DFT results

LDA predicts that Al₄PAs₂Sb(100) (I-42m) (5.7 Å thick film) has an electron affinity of 5.22 eV.
rVV10 predicts that a two-dimensional structure of Sn₂HfF₈ (C2/m) (1L) has an electron affinity of 2.01 eV.
PBEsol predicts that CsYCdBr₆(11-20) (P312) (3.6 Å thick film) has an electron affinity of 2.80 eV.
HISS predicts that LiTbSe₂(11-20) (R-3m) (4.0 Å thick film) has an electron affinity of 2.45 eV.
PBEsol predicts that AuBiAs(001) (P2₁3) (6.6 Å thick film) has an electron affinity of 4.41 eV.
PBEsol gives CsPbCl₂Br(101) (P4/mbm) (9.4 Å thick film) an electron affinity of 2.85 eV.
GAM predicts that a two-dimensional structure of Cu₂SnBr₆ has an electron affinity of 5.25 eV.
rev-vdW-DF2 gives Sc₂CS(11-20) (P6₃/mmc) (3.4 Å thick film) an electron affinity of 3.13 eV.
r²SCAN+rVV10 predicts that the (11-20) surface of ScIn3GaN5 (R3m) (6.9 Å film) has an electron affinity of 3.95 eV.
HSE06 gives the (11-20) surface of KN3 (R-3m) (8.3 Å film) an electron affinity of 0.88 eV.
r2SCAN gives the (100) face of bismuth orthophosphate (BiPO₄) (Cmcm) (7.0 Å thick film) an electron affinity of 1.92 eV.
PBEsol gives KCuH₂(110) (C2/m) (16.6 Å thick film) an electron affinity of 1.74 eV.
HSE06 gives a neutral Sn monovacancy (V(Sn)) (next to 1 S and 5 Se) in a sheet of Sn₃S₂Se₄ (27-atom host supercell) (remark: doubtful) an electron affinity of 4.66 eV.
HISS predicts that a (110) thin film of magnesium difluoride (MgF₂) (with a thickness of about 10 Å) has an electron affinity of 2.04 eV.
HSE06 predicts that double perovskite calcium magnesium tungstate(010) (8.3 Å thick film) has an electron affinity of 2.88 eV.
PBEsol predicts that a two-dimensional structure of CaPb₂O₂Cl₂ has an electron affinity of 3.02 eV.
HSE03 gives AuAlS₂(010) (P2/c) (10.6 Å thick film) an electron affinity of 3.53 eV.
TASK predicts that Y₂Sc₂AlN₅(110) (C2/m) (12.1 Å thick film) has an electron affinity of 0.66 eV.
r2SCAN gives MgCd₅Te₆(010) (Cm) (20.6 Å thick film) an electron affinity of 3.94 eV.
r2SCAN predicts that the (100) surface of CsRbOsO4 (I-4) (16.6 Å film) has an electron affinity of 3.26 eV.
vdW-DF-C09 gives Cs₂Po₅(001) (C2/m) (15.9 Å thick film) an electron affinity of 2.98 eV.
HSE06 predicts that the (100) face of barium aluminum sulfide (BaAl₂S₄) (P4/nbm) (7.7 Å thick film) has an electron affinity of 2.50 eV.
PBEsol predicts that a sheet of PbI2 has an electron affinity of 3.87 eV.
HISS gives InAl₃PAs₃(11-20) (R3m) (6.1 Å thick film) an electron affinity of 4.76 eV.
PBEsol predicts that CuSnSbSe₃(001) (P2₁/m) (8.7 Å thick film) has an electron affinity of 4.11 eV.
HISS gives K₂CdGeO₄(100) (I-4) (11.8 Å thick film) an electron affinity of 2.77 eV.
EV93 predicts that the (010) surface of LaYO4 (Cm) (4.0 Å film) has an electron affinity of 1.41 eV.
HSE06+D3(BJ) predicts that a two-dimensional structure of Hf₂ZrSnS₈ (Pm) (1L) has an electron affinity of 5.38 eV.
HSE06+D3 predicts that a two-dimensional structure of 4H-silver monoiodide (2 monolayers) has an electron affinity of 3.47 eV.
PBEsol predicts that CaMnOS(100) (Cmc2₁) (5.6 Å thick film) (remark: not the ground state) has an electron affinity of 3.37 eV.
vdW-DF2 gives the (11-20) face of silver thioaluminate (AgAlS₂) (R-3m) (12.3 Å thick film) an electron affinity of 4.55 eV.
PBEsol gives Ba₂Ag₂S₂Se(001) (C2/m) (5.9 Å thick film) an electron affinity of 2.55 eV.